monoclinic Tl2RbBr4 (space group P2/m) was studied in r2SCAN+rVV10, where its mean electron mass equals 3.30 m_e. Within r2SCAN+rVV10, C28H24N6NiO4S4 (space group P-1) is found to have a mean electron mass of 7.30 m_e. Within r²SCAN, cubic Cr4InAgSe8 (space group F-43m) is found to have a mean electron mass of 0.15 m_e. Within r2SCAN+U+rVV10, tetragonal MoCs2BrCl5 (space group I4mm) is found to have a mean electron mass of 3.00 m_e.